Calculated properties

1. Ba2RhPdIn6 in Immm, #71, (0 1 1) face, Pd-terminated, with Ba beneath and, on the other side, Ba-terminated, with In beneath: DFT (r2SCAN) averaged surface energy E_surf 0.66 J m-2, half the trace of the mean surface stress tensor (tensile positive) 0.8 N/m
2. bixbyite In2O3 in Ia-3, Zn on In's site next to a vacancy of O: hybrid DFT (HSE06) E_b for Zn_In^{1-} + V_O^{2+} → (Zn_In–V_O)^{1+} (energy cost of separating the pair) 1.36 eV
3. beta′-MoO3 in P21/c, (010) surface, ending in 2 O over Mo2O3, from the bulk band edges: hybrid DFT (HSE06) valence band maximum below the vacuum level 8.73 eV; vs experiment: MoO3 (Pnma): ionisation energy 9.5 eV
4. tetragonal KBH4, interstitial hydrogen: r2SCAN with HSE06 band edges number of unpaired electrons per defect of charge +1 0.00, number of unpaired electrons per defect of charge 0 1, number of unpaired electrons per defect of charge -1 0.00
5. CaIr2P2 in P3221, #154, (10-10) face, P-terminated, with Ca beneath, from the bulk band edges: DFT (r2SCAN) electron affinity 3.44 eV
6. Mg6SnO8 in Fm-3m, #225, magnesium monovacancy: r2SCAN with HSE06 band edges (remark: The perfect crystal gains by a distortion that a defect or a carrier set off in another calculation, so it is probably unstable at 0 K, and these numbers are for the undistorted form) emission linewidth at 300 K for electron capture by the -1 charge state 0.72 eV
7. InGaZnO4 in P2/m, #10, aluminum-aluminum pair (Al_Zn–Al_Zn), an ordered alloy: hybrid DFT (HSE06) μ_spin(q = +2) 0 μB
8. Co5Ga3 in Cmmm, #65, (0 0 1) face, Co2Ga2-terminated, with Co3Ga beneath: DFT (r2SCAN) workfunction 4.72 eV
9. Y3ScO6 in Ia-3, Pm on Y's site, in the growth that favours it most: r2SCAN with HSE06 band edges formation energy (charge 0, Fermi level at VBM) 0.36 eV, formation energy (charge -1, Fermi level at VBM) 5.40 eV, formation energy (charge -2, Fermi level at VBM) 10.61 eV
10. gudmundite (FeSbS), bromine incorporated on the sulfur sublattice: r2SCAN with HSE06 band edges ZPL energy for hole capture by the 0 charge state 0.70 eV, lattice relaxation energy for hole capture by the 0 charge state 0.15 eV, average phonon energy for hole capture in charge state 0 35 meV, Huang–Rhys factor S (lower bound, hole capture, q = 0) 4.2, classical barrier ΔE_b for non-radiative hole capture in the 0 charge state 0.52 eV, emission peak energy for radiative hole capture in charge state 0 0.55 eV
11. LaZnGa in P63/mmc, #194, (0001) face, La-terminated, with ZnGa beneath: DFT (r2SCAN) workfunction 2.97 eV
12. rock salt PbTe in Fm-3m, #225, antimony incorporated on the tellurium sublattice, in the growth that favours it most: r2SCAN+rVV10 with HSE06 band edges defect formation enthalpy with the Fermi energy at midgap 0.13 eV